Simulation summary

compound  space group  functional  result
MnB₁₂C₂  Imma  DFT-PBE  formation energy -0.05 eV/atom
SnCdS₂  R3m  DFT (LDA)  volume 25.3 Å³/atom